With r²SCAN molecular dynamics, we obtain for the recoil ejection of W from the surface of bare W(211) (kick along the outward normal to the W atom, which has 8 W-W bonds to the surface and is outermost, 0.98 nm² cell at 0 K, one trajectory after a recoil of 10.59 eV) a maximum restoring force F<sub>max</sub> on W of 4.86 eV/Å, a W height change z − z<sub>0</sub> at the peak restoring force of 0.53 Å, an angle between the flight direction and the surface normal as the W comes clear of 5 °, a lateral kinetic energy of the W atom as it clears the surface of 0.00 eV, a slab KE as W clears the surface of 0.34 eV and a max. displacement in the slab as the W gets clear of 0.15 Å.

With RPBE, we obtain for Mn at the Rh(111)/TiN(001) coincidence interface (area per solute 1.00 nm², supercell with 16:11 surface cells, rotation angle 4.3°, in-plane strains in TiN of 2.4% and -0.8%) (remark: the same calculation in r2SCAN missed its lab check; an idealized interface, with no sites tried inside the TiN) a free-surface minus interface segregation energy per solute atom (Rice-Wang, negative = embrittling), with the solute on the TiN fracture surface of 2.87 eV.

With r²SCAN with half a core hole, we obtain for an O atom (neighbours Ga at 1.86 Å (which has 4 O), Ga at 1.91 Å (4 O), In at 2.16 Å (5 O)) in amorphous In-Ga oxide (In:Ga = 1:2) (defect-free, quenched sample 1, 1 eV broadening, energy scale calibrated to ZnO's measured peak) (remark: not checked against measurements; a learned potential made the glass) a cross section at the 1st of 3 maxima in the O K-edge NEXAFS spectrum of 1.19 Mb, a maximum cross-section σ<sub>max</sub> of O K-edge absorption peak 2 of 3 of 1.04 Mb and an O K-edge NEXAFS cross section at the 3rd of 3 maxima of 1.02 Mb.

With r²SCAN+rVV10, we obtain for one Cd atom on a substrate-free GaS single layer with an isolated S vacancy in the uppermost S plane (at the site where it settles coming from above, 63 atoms per repeat unit of the sheet) an E<sub>HOMO</sub> vs. vacuum level on the side with the atom of -5.68 eV and an E<sub>LUMO</sub> − E<sub>vac</sub> (atom side) of -4.07 eV.

Calculations on SiH<sub>2</sub>Cl<sub>2</sub> adsorbed on a fluorinated α-Al<sub>2</sub>O<sub>3</sub>(1-102) surface bearing 8.2 terminal F/nm² and 8.2 bridging F/nm² (undissociated, 0.82 molecules/nm²) with r²SCAN+rVV10 (remark: the surface is metastable, as it has a lower form) yield a nearest nonbonded approach of adsorbate Si to surface F of 3.16 Å, a maximum change in Si–Cl bond length upon adsorption of 0.007 Å and a maximum change in Si–H bond length upon adsorption of -0.001 Å.

With PBEsol at r²SCAN's lattice, we obtain for Ca on Ga's site next to interstitial F in wurtzite GaN (P63mc) (charge -1, C1 symmetry) a shortest F–Ga bond length at the defect of 2.064 Å.

Calculations on gaseous SbH(NEtMe)2 (name: bis(ethylmethylamido)hydridoantimony) with binary-encounter-Bethe (BEB) theory on G0W0 levels//ωB97X-D3(BJ) (remark: not checked against measurements) yield an electron energy at the ionization cross section maximum of 70 eV.

Calculations on the non-close-packed step running along [11-2] on the (111) surface of Pt (Fm-3m) (obtained from the unreconstructed stepped (132) surface with single-layer steps and 5.5 Å terraces) with r²SCAN+rVV10 on rescaled PBEsol geometries (remark: this method missed its lab check) yield a step formation energy E<sub>step</sub> per unit cell along the step of 869 meV and a ledge energy per unit length of 180.3 meV/Å.

Calculations on a C atom (bonded to 3 H and C; C-C 1.51 Å; one of 2 alike) of intact adsorbed Ir(acac)3 on adsorbate-free Ir(111) (θ = 0.63 nm⁻²) with PBEsol ΔSCF on r²SCAN+rVV10 geometries (remark: not checked against measurements) yield a core-level C 1s binding-energy shift (relative to C bonded to 3 H and C in gaseous Ir(acac)3, after adding the adsorbate-free surface's work function) of -0.61 eV.

Calculations on the aqueous cleavage of the Si-Si bond of SiF3-SiH2PH2 (a cluster model of phosphorus-doped silicon) by OH⁻ (3 further explicit waters, etchant at 1 mol/L, associative path) with DLPNO-CCSD(T)/CBS//B3LYP-D4 plus ωB97M-V/SMD solvation (remark: this method missed its lab check; the change with temperature is unreliable) yield a lg(k/s⁻¹) per bond from Eyring theory at 80 °C and c(etchant) = 1 mol/L of 2.5.

Calculations on the surface reaction CF<sub>2</sub>C(O)CHC(CF<sub>3</sub>)O* → CF<sub>3</sub>C(O)CHC(CF)O* + F* over η2-CuAl(001) (Al/Cu termination, b < c < a setting) with harmonic transition-state theory on RPBE//rev-vdW-DF2 (remark: no saddle, as the path falls straight to the products) yield a lg(k<sub>fwd</sub>/s⁻¹) at 200 °C of 11.5, a lg(k<sub>fwd</sub>/s⁻¹) at 300 °C of 11.7, a lg(k<sub>fwd</sub>/s⁻¹) at 400 °C of 11.9 and a 300 °C reverse rate constant per site at unit coverages, log10(k/s⁻¹) of -4.0.

With PBEsol ΔSCF on r²SCAN+rVV10 geometries, we obtain for an N atom (in C6H18N3Si; bonded to 2 C and Si, and to Ru of the surface) of reacted SiH(NMe2)3 (split into C6H18N3Si (on Ru) and H (on Ru)) on bare (110) face of RuAl (θ = 1.00 nm⁻²) (remark: not checked against measurements; other products may be lower) a N 1s CLS (ref.: N bonded to 2 C and Si in SiH(NMe2)3 gas, WF of adsorbate-free surface added) of -0.16 eV.

Calculations on the breaking of the Si-O bond by H2O attack on Si(CH<sub>3</sub>)<sub>2</sub>F-OSiH<sub>3</sub> (a molecular model of low-k organosilicate) in aqueous media (associative reaction in pure water with 3 more waters included explicitly) with r²SCAN-D4/SMD//B3LYP-D4 (remark: this method missed its lab check; in ωB97M-V/SMD it lies below a neighboring minimum, so is no barrier from that side) yield a free energy of the hydrogen-transfer transition state TS2 with respect to the isolated reactants at 25 °C of 83.2 kJ/mol and a ΔG(TS3, Si–O cleavage + H transfer) vs. separated reactants at 25 °C of 81.2 kJ/mol.

Calculations on single Cd atom on freestanding graphene with a divacancy reconstructed into three pentagons and three heptagons with HSE06+rVV10 on r²SCAN+rVV10 geometries (remark: the same calculation in r2SCAN+rVV10 missed its lab check) yield an E<sub>b</sub> at the lowest-energy site, relative to the free atom (positive = bound) of 0.19 eV, a penetration transition-state energy vs. free atom of 6.89 eV, a lowest-energy-site energy with respect to an adatom on the pristine monolayer of -0.01 eV and an energy of the penetration transition state referenced to the adatom on the pristine sheet of 7.06 eV.

With ωB97M-V/SMD//B3LYP-D4, we obtain for the second transition state in the aqueous oxidation of the Si-H bond of SiH2(OH)-H by H2O2 (3 further explicit waters, etchant at 1 mol/L, multistep oxidation; at this point: H-O forms, Si-H breaks, O-O breaks and H transfer) a Wiberg index of the scissile Si–H bond to the leaving group of 0.67, an IAO charge on the central Si atom of 1.08 e and an IAO atomic charge on the departing H atom of -0.21 e.

Calculations on the Li<sub>Ga</sub>-H<sub>i</sub> complex in β-Ga<sub>2</sub>O<sub>3</sub> (charge 0, spin 1/2, on the Ga site with 4 O at a mean 1.84 Å, about C1 symmetry, nucleus: Ga with 4 O at 1.82 to 1.89 Å, 1.89 Å from the atom with the most spin) with HSE06 hybrid DFT (remark: the isotropic part lacks core polarization) yield a principal value of A(⁶⁹Ga) closest to zero of -76.2 MHz, an intermediate-magnitude principal value of the ⁶⁹Ga hyperfine tensor of -79.1 MHz and a principal value of A(⁶⁹Ga) with the greatest magnitude of -81.3 MHz.